PbO2 in P-3m1 | rev-vdW-DF2 | ρ<sub>calc</sub> 8.86 g cm⁻³ | energy relative to competing phases 120 meV/atom; vs measured: PbO2 (plattnerite (tetragonal), P42/mnm): density 9.4 g/cm³
ZrO2: monoclinic ZrO2 with 1 N and 3 H added, and 2 O removed, in charge state +2, structure dfdfb8 | PBEsol | energy relative to the initial configuration -0.16 eV
IrLaSi in P4/nmm, (001) facet | DFT-r2SCAN | vacuum work function 2.4 eV
MgO: MgO with 1 C, 2 O, 1 Ti and 1 H added, and 1 Mg removed, in charge state +1, structure 5c9b77 | PBEsol | energy relative to the initial configuration -8.08 eV